Calculated properties

According to r2SCAN meta-GGA, La12Mn5C15 [P-62m] has a G-modulus of 50.6 GPa, an E of 129 GPa, a lateral contraction ratio ν of 0.28, a density ρ of 6.20 g/cm³, a bulk modulus −V(∂P/∂V) of 96.5 GPa and a universal anisotropy index (5G_V/GR + KV/KR − 6) of 0.87.
At the r2SCAN meta-GGA level, ZnGa4Al4 [I4/mmm] shows an ε2^inter(0.5 eV) of 300, an ε2^inter(0.75 eV) of 91, an ε2^inter(1 eV) of 48, an ε2^inter(1.25 eV) of 42, an ε2^inter(1.5 eV) of 36 and an ε2^inter(2 eV) of 21.
According to r2SCAN meta-GGA, LaNiIr [Imma] has a mean La Bader volume of 18.8 Å3, a mean Ni Bader volume of 13.6 Å3 and a mean Ir Bader volume of 20.4 Å3.
At the r2SCAN+rVV10 level, Cs3AcPu2Se6 [C2/m] shows a mean net atomic charge of Cs from Bader analysis of 0.77 e, a mean net atomic charge of Ac from Bader analysis of 2.00 e, a mean net atomic charge of Pu from Bader analysis of 1.76 e and a mean net atomic charge of Se from Bader analysis of -1.31 e.
At the HSE06 hybrid DFT level, LiGdW2O8 [P2/c] shows a theoretical E_gap of 5.1 eV.
At the r2SCAN+U+rVV10 level, CsAgFe2Br8 [P-3] shows a formation energy per atom of -0.9 eV/atom.
According to r2SCAN meta-GGA, Ca4MgAg [F-43m] has a nearest-neighbour bond length d(Ca–Ag) of 3.07 Å, a distance between nearest magnesium atoms of 3.23 Å and a nearest-neighbour bond length d(Ca–Mg) of 3.61 Å.
At the r2SCAN meta-GGA level, Ni5PtSe8 [F-43m] shows a N(EF) of 0.47 per eV per atom.